DFT results

N_2O≡Si• dangling bond with added Cl, near the Si$_{2}$N$_{2}$O/Si(001) interface, at a depth of 3.4 Å in amorphous Si$_{2}$N$_{2}$O from interface 2; HSE06 (remark: one site in one model; the site was built around H, so may be tight; a lower structure may be missing; not checked against measurements); E(products) − E(reactants) for passivation by atom exchange with molecular Cl$_{2}$, with ε$_{F}$ at silicon midgap: 0.06 eV; defect passivation energy with HCl as the reactant and 1/2 H$_{2}$ as the byproduct (Fermi energy at the center of the silicon bandgap, negative if exothermic): 1.04 eV
an O vacancy with added Cl near the interface of amorphous HfO2 on monolayer MoS2, 1.1 Å into the amorphous HfO2 from interface 1; HISS (remark: one site in one model; the defect moves or rebonds away from this site; a lower structure may be missing; not checked against measurements); passivation reaction energy (negative = exothermic) with Cl$_{2}$ molecules as the reservoir, E$_{F}$ at mid-gap of monolayer MoS$_{2}$: -0.46 eV; passivation reaction energy (negative if exothermic) from HCl, releasing 1/2 H2 (Fermi level at mid-gap of monolayer MoS2): 0.56 eV
Ge dangling bond (backed by two Ge and one Si) with added Cl near the interface of SiO2 on relaxed Si0.25Ge0.75(001), distance from interface 2 into the Si$_{0.25}$Ge$_{0.75}$: 0.5 Å; HSE06 (remark: one site in one model; the site was built around H, so may be tight; a lower structure may be missing; not checked against measurements); passivation energy referenced to molecular Cl$_{2}$ (negative = exothermic, E$_{F}$ at mid-gap of Si$_{0.25}$Ge$_{0.75}$): -1.56 eV; passivation reaction energy (negative if exothermic) from HCl, releasing 1/2 H$_{2}$, Fermi level at mid-gap of Si$_{0.25}$Ge$_{0.75}$: -0.58 eV
a Se vacancy with added Cl near the interface of amorphous HfO2 on monolayer WSe2, 1.6 Å into the monolayer WSe2 from interface 1; HSE06+D3(BJ) (remark: one site in one model; not checked against measurements); passivation reaction energy (negative = exothermic) with Cl$_{2}$ molecules as the reservoir, E$_{F}$ at mid-gap of monolayer WSe$_{2}$: -2.59 eV; passivation reaction energy (negative if exothermic) from HCl, releasing 1/2 H2 (Fermi level at mid-gap of monolayer WSe2): -1.61 eV